First-principles data

A Ga atom (bonded to 4 O; 3.91 Å from the defect) at an O vacancy holding one H (charge -1; as H on metal; the missing O was bonded to 2 In and 2 Zn; nearest metals Zn at 1.8 Å, In at 2.1 Å, Zn at 2.1 Å, In at 2.4 Å and Ga at 3.3 Å) in amorphous InGaZnO4 generated with a cooling rate of 270 K/ps was studied in LAK on r²SCAN geometries (remark: such values missed their lab check; a learned potential made the glass; it may ionize in a larger cell; metals trap two of the electrons, and in HSE06 such forms are almost never as stable as charge +1), where its C_Q(⁷¹Ga) equals 14.0 MHz.
A Ga atom (bonded to 5 O; 3.20 Å from the defect) at interstitial H (charge -1; as H on metal; nearest metals Zn at 1.7 Å, Ga at 1.7 Å, Zn at 3.1 Å, Ga at 3.2 Å and Zn at 3.2 Å) in amorphous gallium-zinc oxide (5:1 Ga:Zn) was studied in HSE06 on r²SCAN geometries (remark: such values missed their lab check; a learned potential made the glass; usually not the lowest form at this charge; includes a lasting rearrangement of the glass), where its C_Q(⁷¹Ga) equals 14.0 MHz.
Within r2SCAN meta-GGA, a Ga atom (bonded to 4 O; 2.82 Å from the defect) at interstitial H (charge -1; as a hydroxyl; nearest metals Zn at 2.4 Å, Zn at 2.4 Å, Ga at 2.5 Å, Zn at 2.6 Å and Ga at 2.8 Å) in a-InGaZnO (In:Ga:Zn = 4:2:3) (remark: such values missed their lab check; a learned potential made the glass; it may ionize in a larger cell; metals trap two of the electrons, and in HSE06 such forms are almost never as stable as charge +1) is found to have a C_Q(⁷¹Ga) of -17.7 MHz and a ηQ of 0.53.
A Ga atom (with a share of the trapped electrons; neighbours O at 1.92, 2.04 and 2.27 Å; nearest metal Ga at 2.49 Å; 4.92 Å from the defect) at interstitial H (charge -1; as a hydroxyl; nearest metals Ga at 2.3 Å, Ga at 2.5 Å, Ga at 2.6 Å, Ga at 2.9 Å and Ga at 3.2 Å) in amorphous form of Ga2O3 was studied in HSE06 on r²SCAN geometries (remark: such values missed their lab check; a learned potential made the glass; metals trap two of the electrons, and in HSE06 such forms are almost never as stable as charge +1; includes a lasting rearrangement of the glass), where its C_Q(⁷¹Ga) equals -37.7 MHz and its ηQ equals 0.43.
Within LAK on r²SCAN geometries, a Ga atom (bonded to 4 O; 2.59 Å from the defect) at interstitial H (charge +1; as a hydroxyl; nearest metals Ga at 2.3 Å, Ga at 2.4 Å, Ga at 2.6 Å, Zn at 2.7 Å and In at 2.7 Å) in a-InGaZnO (In:Ga:Zn = 2:2:1) (remark: such values missed their lab check; a learned potential made the glass) is found to have a C_Q(⁷¹Ga) of -15.0 MHz.
A Ga atom (bonded to 4 O; 2.16 Å from the defect) at an O vacancy (charge +2; the missing O was bonded to 1 In and 2 Ga; nearest metals Ga at 2.2 Å, In at 2.6 Å, Ga at 3.0 Å, Zn at 3.4 Å and In at 3.5 Å) in amorphous In-Ga-Zn oxide (In:Ga:Zn = 1:3:2) was studied in r2SCAN meta-GGA (remark: such values missed their lab check; a learned potential made the glass; includes a lasting rearrangement of the glass), where its C_Q(⁷¹Ga) equals 13.6 MHz and its ηQ equals 0.30.
A Ga atom (bonded to 4 O at 1.84 to 1.88 Å) in a-InGaZnO (In:Ga:Zn = 1:3:6) (sample 3, generated by quenching, no defect introduced) was studied in HSE06 on r²SCAN geometries (remark: such values missed their lab check; a learned potential made the glass), where its C_Q(⁷¹Ga) equals 11.5 MHz.
Within r2SCAN meta-GGA, a Ga atom (bonded to 4 O at 1.82 to 1.96 Å) in amorphous indium-gallium oxide (1:1 In:Ga) (sample 1, generated by quenching, no defect introduced) (remark: such values missed their lab check; a learned potential made the glass) is found to have a C_Q(⁷¹Ga) of 24.2 MHz and a ηQ of 0.75.